Simulation summary

Cs2AuCuTeSe [C2/m] (2 + 2 superlattice) was studied in HSE06, where its E_form equals -0.83 eV per atom.

Within PET-OMat-S (machine-learned potential), monoclinic Al2CuLiSe2S2 [#5] ((1,1) superlattice) is found to have an E_form of -0.95 eV per atom.

trigonal Cu3YAsP [#156] ((1,1) superlattice) was studied in PBEsol, where its E_form equals -0.56 eV per atom.

orthorhombic InCuSeS [#25] ((3,3) superlattice) was studied in BEEF-vdW, where its E_form equals -0.48 eV per atom.

Within RPA@r2SCAN, CoPd2InSb [P-6m2] (remark: doubtful: it includes the strain energy of another functional's geometry) is found to have an E_form of -0.26 eV per atom.

A15 Mo3Sn [Pm-3n] was studied in HSE06 (remark: doubtful: it includes the strain energy of another functional's geometry), where its E_form equals 0.06 eV per atom.

Within PBEsol, TaMoC2 [P-6m2] (1 + 1 superlattice) is found to have an E_form of -0.24 eV per atom.

orthorhombic InPdNb4 [#65] was studied in vdW-DF-cx (remark: doubtful: it includes the strain energy of another functional's geometry), where its E_form equals -0.19 eV per atom.